First-principles data

Q: What does PET-MAD-S 1.6 (machine-learned potential) give for Ta3Ru3GeSi2 (P-62m)?
A: The formation energy from the elements is -0.58 eV/atom.

Q: What does r²SCAN+SOC give for Mo substituting for W (10-fold site) in WAl4 (Cm) (1 in 6) (remark: doubtful: it includes the strain energy of another functional's geometry)?
A: The substitution energy is -0.58 eV.

Q: What does GGA-PBEsol give for the (110) surface of chalcopyrite AgInSe2 (I-42d) (6.4 Å film)?
A: The E_surf is 0.33 J m⁻².

Task: estimate the r²SCAN+SOC result for YPd2Ga intermetallic (Pnma) (remark: doubtful: it includes the strain energy of another functional's geometry).
Answer: formation energy from the elements -0.93 eV/atom

Q: What does GGA-PBEsol give for La2NSeF (C2/m) (remark: doubtful)?
A: The hole eff. mass (directional harmonic avg.) is 1.561 mₑ.

Task: estimate the GGA-PBEsol result for a (100)-oriented surface of tantalum germanide Ta2Ge (Pnma) (6.8 Å thin film).
Answer: density of states within about 0.2 eV of the Fermi energy 0.703 states/eV per atom

Task: estimate the GGA-PBEsol result for Zn4Ga6AlIn5 intermetallic (C2/m).
Answer: volumetric mass density 6.921 g/cm3, average nearest-neighbor distance ⟨d_NN⟩ 2.877 Å, cell length a 6.079 Å, unit-cell edge length b 16.64 Å, unit-cell edge length c 6.091 Å and angle between the a and c axes of the conventional cell 93.92 deg

Q: What does r²SCAN give for a (110)-oriented surface of Zr5Fe4Rh intermetallic (P4/mmm) (4.5 Å thin film)?
A: The average nearest-neighbor distance ⟨d_NN⟩ is 2.551 Å, the extent of the slab's atomic coordinates along the surface normal is 2.556 Å and the minimum distance between any two atoms is 2.529 Å.

Q: What does HSE give for the (110) surface of Mg3BN3 (P4/mmm) (6.5 Å film)?
A: The conduction band minimum below the vacuum level is 2.81 eV.

Q: What does HSE give for a neutral missing sodium atom (site 1 of 2) in Na2AgSbCl6 (R3) (40-atom supercell)?
A: The calculated largest energy gap near the Fermi level is 3.031 eV and the calculated HOMO-LUMO energy gap ΔE_HL is 0.000 eV.

Q: What does SG4 give for a neutral missing strontium atom in Sr2AuZn4Al3 intermetallic (P-4m2) (40-atom supercell, elemental reference states)?
A: The E_f is 3.30 eV.

Q: What does r²SCAN give for Co2Cu4AgAl intermetallic (Pmm2) (remark: doubtful)?
A: The degree of spin polarisation around E_F is -25.82 %.

Task: estimate the r²SCAN result for Li substituting for Mg (site 1 of 2) in Mg2CoWO6 (R3) (1 in 8) (remark: doubtful: the run may have ended in a false, metastable or unconverged electronic or spin state).
Answer: largest local magnetic moment (spin contribution) 2.790 Bohr magnetons

Task: estimate the r²SCAN result for neutral silicon on the germanium site in Zr2Ti2GeSi (P4mm) (24-atom supercell).
Answer: density of states within about 0.4 eV of the Fermi energy 0.781 states/eV per atom

Task: estimate the HSE result for the barium hafnium phosphide BaHfP2 (C2/m).
Answer: atomic volume 24.5 Å³ per atom

Task: estimate the GGA-PBEsol result for a (110)-oriented surface of ordered Hf0.5Ti1.5Cu (P4mm) (8.4 Å thin film).
Answer: calculated band gap 0.00 eV

Q: What does r²SCAN give for Ga4AlPSb4 (Imm2)?
A: The formation energy from the elements is -0.27 eV/atom.

Q: What does r²SCAN give for Zn substituting for Zr in ZrO2 (P42/nmc) (1 in 8)?
A: The total spin magnetic moment of the cell is 2 Bohr magnetons and the largest local magnetic moment (spin contribution) is 0.226 Bohr magnetons.

Q: What does HSE give for the (10-10) surface of CoNiAs (P-62m) (10.4 Å film)?
A: The density of states within about 0.2 eV of the Fermi energy is 0.396 states/eV per atom.

Task: estimate the HSE result for LaY4Al2 intermetallic (R-3m).
Answer: density of states within about 0.2 eV of the Fermi energy 0.650 states/eV per atom

Task: estimate the GGA-PBEsol result for neutral magnesium on the lanthanum site in magnesium lanthanum titanium oxide MgLa2TiO6 (C2/m) (30-atom supercell).
Answer: total spin magnetic moment of the cell 1 Bohr magnetons and largest local magnetic moment (spin contribution) 0.362 Bohr magnetons

Q: What does PBEsol+SOC give for a (100)-oriented surface of NbFeNi2 intermetallic (I4/mmm) (5.4 Å thin film)?
A: The E_surf is 2.76 J m⁻².

Q: What does r²SCAN give for Mg14GaSn intermetallic (P4/mmm)?
A: The cell length a is 6.277 Å and the unit-cell edge length c is 8.925 Å.

Task: estimate the r²SCAN result for niobium incorporated on the titanium sublattice in Ti2Ni2Ag intermetallic (P4/mbm) (1 of 12 replaced).
Answer: density of states within about 0.4 eV of the Fermi energy 0.767 states/eV per atom